Computed values

SrZnGe (#194) by DFT-r2SCAN => lowest plasma frequency of any direction 0.74 eV, highest plasma frequency of any direction 1.62 eV, root-mean-square Fermi velocity 3.47 10⁵ m/s, resistivity times mean free path 111.0 10⁻¹⁶ Ω m², resistivity times mean free path, along the best axis 85.4 10⁻¹⁶ Ω m², resistivity times mean free path, along the worst axis 277.9 10⁻¹⁶ Ω m²
Th2Pd2Se (#139) by DFT-PBE => lowest plasma frequency of any direction 0.90 eV, highest plasma frequency of any direction 4.25 eV, root-mean-square Fermi velocity 5.08 10⁵ m/s, resistivity times mean free path 21.8 10⁻¹⁶ Ω m², resistivity times mean free path, along the best axis 15.1 10⁻¹⁶ Ω m², resistivity times mean free path, along the worst axis 208.5 10⁻¹⁶ Ω m²
NaHf3N4 (#166) by DFT-r2SCAN => lowest plasma frequency of any direction 0.73 eV, highest plasma frequency of any direction 4.10 eV, root-mean-square Fermi velocity 5.99 10⁵ m/s, resistivity times mean free path 26.0 10⁻¹⁶ Ω m², resistivity times mean free path, along the best axis 17.6 10⁻¹⁶ Ω m², resistivity times mean free path, along the worst axis 550.9 10⁻¹⁶ Ω m²
Zr3In (#139) by DFT-r2SCAN => lowest plasma frequency of any direction 2.29 eV, highest plasma frequency of any direction 4.21 eV, root-mean-square Fermi velocity 3.69 10⁵ m/s, resistivity times mean free path 14.6 10⁻¹⁶ Ω m², resistivity times mean free path, along the best axis 11.4 10⁻¹⁶ Ω m², resistivity times mean free path, along the worst axis 33.3 10⁻¹⁶ Ω m²
Y3Rh2Ge3 (#63) by DFT-PBEsol => lowest plasma frequency of any direction 2.11 eV, highest plasma frequency of any direction 3.67 eV, root-mean-square Fermi velocity 3.70 10⁵ m/s, resistivity times mean free path 25.0 10⁻¹⁶ Ω m², resistivity times mean free path, along the best axis 17.2 10⁻¹⁶ Ω m², resistivity times mean free path, along the worst axis 36.7 10⁻¹⁶ Ω m²
LaRu2P2 (I4/mmm) by DFT-r2SCAN => lowest plasma frequency of any direction 3.91 eV, highest plasma frequency of any direction 5.18 eV, root-mean-square Fermi velocity 4.89 10⁵ m/s, resistivity times mean free path 13.7 10⁻¹⁶ Ω m², resistivity times mean free path, along the best axis 9.2 10⁻¹⁶ Ω m², resistivity times mean free path, along the worst axis 18.2 10⁻¹⁶ Ω m²
Bi2Te3-type diindium tritelluride (#166) by r2SCAN+rVV10 => lowest plasma frequency of any direction 2.07 eV, highest plasma frequency of any direction 2.95 eV, root-mean-square Fermi velocity 5.61 10⁵ m/s, resistivity times mean free path 52.2 10⁻¹⁶ Ω m², resistivity times mean free path, along the best axis 32.7 10⁻¹⁶ Ω m², resistivity times mean free path, along the worst axis 74.3 10⁻¹⁶ Ω m²
CaGe (Cmcm) by DFT-r2SCAN => lowest plasma frequency of any direction 2.09 eV, highest plasma frequency of any direction 3.66 eV, root-mean-square Fermi velocity 5.05 10⁵ m/s, resistivity times mean free path 29.8 10⁻¹⁶ Ω m², resistivity times mean free path, along the best axis 19.9 10⁻¹⁶ Ω m², resistivity times mean free path, along the worst axis 52.7 10⁻¹⁶ Ω m²